Simulation summary

Formula; Symmetry; Theory; Remark; Result
Ba2Ti2O5; Pmmm; HSE06; -; highest Ti on-site moment magnitude within atom-centered spheres 0.15 μ_B
CuFeO(PO4); Pnma; HSE06; -; "highest Fe on-site moment magnitude within atom-centered spheres 4.00 μ_B; highest Cu on-site moment magnitude within atom-centered spheres 0.76 μ_B; highest O on-site moment magnitude within atom-centered spheres 0.23 μ_B"
LiMnFeF6; P321; HSE06; -; "highest Mn on-site moment magnitude within atom-centered spheres 4.23 μ_B; highest Fe on-site moment magnitude within atom-centered spheres 4.12 μ_B"
nickel(II) pyrovanadate; P2_1/c; HSE06; -; highest Ni on-site moment magnitude within atom-centered spheres 1.71 μ_B
K3Fe2Cl9; P-3m1; HSE06; -; "highest Fe on-site moment magnitude within atom-centered spheres 4.01 μ_B; highest Cl on-site moment magnitude within atom-centered spheres 0.14 μ_B"
La2ZnCoO6; R-3; HSE06; -; highest Co on-site moment magnitude within atom-centered spheres 1.05 μ_B
Ca2MgMn2O8·2H2O; P-1; HSE06; -; highest Mn on-site moment magnitude within atom-centered spheres 1.56 μ_B
SrCaMnNbO6; I-4m2; HSE06; -; highest Mn on-site moment magnitude within atom-centered spheres 3.26 μ_B
Mn3Fe3Te2O16; P1; HSE06; -; "highest Fe on-site moment magnitude within atom-centered spheres 3.98 μ_B; highest Mn on-site moment magnitude within atom-centered spheres 3.30 μ_B; highest O on-site moment magnitude within atom-centered spheres 0.22 μ_B"
Ni3RhO6; R-3; HSE06; -; "highest Ni on-site moment magnitude within atom-centered spheres 1.51 μ_B; highest Rh on-site moment magnitude within atom-centered spheres 0.99 μ_B; highest O on-site moment magnitude within atom-centered spheres 0.11 μ_B"
Dy2CuB8O16; P2_1/c; HSE06; 4f moments left out; highest Cu on-site moment magnitude within atom-centered spheres 0.78 μ_B
Sr10FeRu4O20; I4/m; HSE06; -; "highest Fe on-site moment magnitude within atom-centered spheres 3.96 μ_B; highest Ru on-site moment magnitude within atom-centered spheres 1.38 μ_B; highest O on-site moment magnitude within atom-centered spheres 0.21 μ_B"